First-principles data

Task: estimate the r2SCAN+rVV10 result for BaIrSb$_{2}$ in R-3m, #166.
Answer: mean Bader effective charge Q$_{B}$ of Ba 1.21 e, mean Bader effective charge Q$_{B}$ of Ir -1.02 e and mean Bader effective charge Q$_{B}$ of Sb -0.09 e

Q: What does r²SCAN give for WNi4Pt3 in C2/m?
A: The mean Bader effective charge Q$_{B}$ of W is 1.12 e, the mean Bader effective charge Q$_{B}$ of Ni is 0.17 e and the mean Bader effective charge Q$_{B}$ of Pt is -0.60 e.

Q: What does r²SCAN give for Sr6In5 in Immm?
A: The mean Bader effective charge Q$_{B}$ of Sr is 1.26 e and the mean Bader effective charge Q$_{B}$ of In is -1.51 e.

Task: estimate the r²SCAN result for RuRhCuGe in F-43m, #216.
Answer: mean Bader effective charge Q$_{B}$ of Ru -0.24 e, mean Bader effective charge Q$_{B}$ of Rh -0.41 e, mean Bader effective charge Q$_{B}$ of Cu 0.24 e and mean Bader effective charge Q$_{B}$ of Ge 0.41 e

Task: estimate the r²SCAN result for LaRh$_{4}$O$_{8}$ in R-3m, #166.
Answer: mean Bader effective charge Q$_{B}$ of La 2.20 e, mean Bader effective charge Q$_{B}$ of Rh 1.39 e and mean Bader effective charge Q$_{B}$ of O -0.97 e

Q: What does r2SCAN+rVV10 give for BiTeI in P3m1?
A: The mean Bader effective charge Q$_{B}$ of Bi is 0.90 e, the mean Bader effective charge Q$_{B}$ of Te is -0.43 e and the mean Bader effective charge Q$_{B}$ of I is -0.47 e.

Task: estimate the r²SCAN result for CmRhIr in Imma.
Answer: mean net Bader charge per curium atom 1.38 e, mean Bader effective charge Q$_{B}$ of Rh -0.54 e and mean Bader effective charge Q$_{B}$ of Ir -0.85 e

Task: estimate the r²SCAN result for RbSc(SeO$_{3}$)$_{2}$ in P6$_{3}$mc, #186.
Answer: mean Bader effective charge Q$_{B}$ of Rb 0.89 e, mean Bader effective charge Q$_{B}$ of Sc 2.17 e, mean Bader effective charge Q$_{B}$ of Se 2.10 e and mean Bader effective charge Q$_{B}$ of O -1.21 e